Computed values

| crystal | space group | theory | net spin moment [μ_B/atom] |
|---|---|---|---|
| CuKO$_{2}$ | I4$_{1}$/amd | r2SCAN+U | 0.00 |
| Sc$_{4}$Ag$_{3}$LiS$_{8}$ | R$\bar{3}$m | r²SCAN | 0.00 |
| ZnAl3ZrN5 | P21 | r²SCAN | 0.00 |
| Ni$_{2}$FeMnB$_{4}$ | Imm2 | r²SCAN | 0.00 |
| BaN$_{2}$ | Pbcn | r²SCAN | 0.00 |
| SiO$_{3}$ | C2/c | r²SCAN | 0.00 |
| Au$_{6}$TiLi | Fm$\bar{3}$m | r²SCAN | 0.26 |
| SbAs9Cl26 | P-1 | rev-vdW-DF2 | 0.00 |
| Re$_{4}$Na$_{3}$O$_{12}$ | Im$\bar{3}$ | r²SCAN | 0.00 |
| CuAsTeSe | Pmc2$_{1}$ | r2SCAN+rVV10 | 0.00 |
| In$_{4}$ZnON$_{4}$ | R3m | r2SCAN+rVV10 | 0.00 |
| TeSeO$_{4}$ | Pmc2$_{1}$ | r2SCAN+rVV10 | 0.00 |